Computed values

| Compound | Symmetry | Theory | Result |
|---|---|---|---|
| orthorhombic LaPdAg2 | No. 63 | r2SCAN meta-GGA | La 5d partial density of states at the Fermi level per eV per La atom 0.71; La 4f partial density of states at the Fermi level per eV per La atom 0.081; Pd 4d partial density of states at the Fermi level per eV per Pd atom 0.13; Ag 4d partial density of states at the Fermi level per eV per Ag atom 0.035 |
| hexagonal Mg14CuSb | No. 187 | r2SCAN meta-GGA | Cu 3d partial density of states at the Fermi level per eV per Cu atom 0.074; Sb 5s partial density of states at the Fermi level per eV per Sb atom 0.018; Sb 5p partial density of states at the Fermi level per eV per Sb atom 0.49 |
| hexagonal Hf6RuSi2 | No. 189 | r2SCAN meta-GGA | Hf 5d partial density of states at the Fermi level per eV per Hf atom 1.08; Ru 4d partial density of states at the Fermi level per eV per Ru atom 0.84; Si 3p partial density of states at the Fermi level per eV per Si atom 0.22 |
| hexagonal Y6PtTe2 | No. 189 | r2SCAN+rVV10 | Y 4d partial density of states at the Fermi level per eV per Y atom 0.99; Pt 5d partial density of states at the Fermi level per eV per Pt atom 0.17; Te 5s partial density of states at the Fermi level per eV per Te atom 0.006; Te 5p partial density of states at the Fermi level per eV per Te atom 0.052 |
| tetragonal La3ZrPd12 | No. 123 | r2SCAN meta-GGA | La 5d partial density of states at the Fermi level per eV per La atom 0.30; La 4f partial density of states at the Fermi level per eV per La atom 0.029; Zr 4d partial density of states at the Fermi level per eV per Zr atom 0.38; Pd 4d partial density of states at the Fermi level per eV per Pd atom 0.042 |
| monoclinic TiV6Al2 | No. 12 | r2SCAN meta-GGA | Ti 3d partial density of states at the Fermi level per eV per Ti atom 0.36; V 3d partial density of states at the Fermi level per eV per V atom 0.62; Al 3p partial density of states at the Fermi level per eV per Al atom 0.15 |
| Pd8Si2Se | C2/m | r2SCAN meta-GGA | Pd 4d partial density of states at the Fermi level per eV per Pd atom 0.23; Si 3p partial density of states at the Fermi level per eV per Si atom 0.28; Se 4p partial density of states at the Fermi level per eV per Se atom 0.45 |
| rhombohedral UNH | No. 166 | r2SCAN meta-GGA | U 6d partial density of states at the Fermi level per eV per U atom 0.079; U 5f partial density of states at the Fermi level per eV per U atom 1.19; N 2p partial density of states at the Fermi level per eV per N atom 0.029; H 1s partial density of states at the Fermi level per eV per H atom 0.005 |